DFT-LDA predicts that MgCu5 (F-43m) has an average DOS within approximately ±0.4 eV of the Fermi level of 0.348 states/eV per atom. evGW@r²SCAN predicts that ordered CuAlSe1.5Te0.5 (C2, No. 5) has a computed max. energy gap near EF of 1.976 eV and a computed energy of the lowest unoccupied state relative to the highest occupied state of 1.976 eV. r²SCAN predicts that the (11-20) surface of Cu3Al4 (R3m, No. 160) (4.1 Å thick layer) (remark: doubtful: the cells may differ in a second way, such as a distortion that only some of them made, so their differences needn't come from the stated change) has an E_vac − EF of 4.5 eV. r²SCAN+rVV10 predicts that the (100) surface of ScZn2Ga2 (I4/mmm, No. 139) (7.8 Å thick layer) (remark: doubtful) has an average DOS within approximately ±0.2 eV of the Fermi level of 0.587 states/eV per atom. PET-MAD-S 1.6 (machine-learned potential) gives ScZr2Zn3 (P4/mmm, No. 123) an atomic volume of 18 Å³/atom. GGA-PBEsol gives a neutral F self-interstitial (F_i) in Na2SnF6 (P42/mnm, No. 136) (cell size N_atoms = 36) a computed max. energy gap near EF of 3.650 eV and a computed energy of the lowest unoccupied state relative to the highest occupied state of 1.416 eV. N12 gives a neutral Ir monovacancy (VIr) in IrNiSe4 (C2/m, No. 12) (cell size N_atoms = 36) an average DOS within approximately ±0.4 eV of the Fermi level of 0.498 states/eV per atom. DFT-LDA predicts that a substitutional Bi impurity at the Te site (BiTe) (site 4 of 7) in Cd2Hg4ZnTe7 (Cm, No. 8) (1 out of 21) (remark: doubtful: it includes the strain energy of another functional's geometry) has a substitutional energy of 1.7 eV. GGA-PBEsol gives Pb substituting for Tl in Na2AgTlCl6 (R3) (1 in 4) (remark: doubtful) a total spin moment per cell of 0.208 Bohr magnetons and a largest local magnetic moment (spin contribution) of 0.023 Bohr magnetons. PET-OMat-S (machine-learned potential) predicts that the (001) surface of MgFeF4 (C2/c, No. 15) (7.1 Å thick layer) has a surface formation energy of 0.5 J m⁻². r²SCAN predicts that a neutral W vacancy (12-fold site) in NbW3 (P42/mmc) (32-atom cell) has an average DOS within approximately ±0.4 eV of the Fermi level of 0.631 states/eV per atom. GGA-PBEsol predicts that orthorhombic perovskite NaOsO3 has a lowest zone-center optical phonon frequency (negative if imaginary) of 77.75 1/cm.